DFT results

formula  case  method  work function [eV]
Be2Re  (10-10) film, about 11 Å thick, with Ga for the outermost Be  DFT (PBEsol)  4.6